| Compound | Symmetry | Case | Method | Density of states within about 0.2 eV of the Fermi energy [states/eV per atom] | Average Fermi velocity [10⁵ m/s] | Spin polarization near EF [%] | Maximum spin magnetic moment on a single atom [μ_B] |
|---|---|---|---|---|---|---|---|
| CrIr | P4/mmm | on the lattice of VIr | MS2 | 0.903 | 4.861 | 7.03 | 1.874 |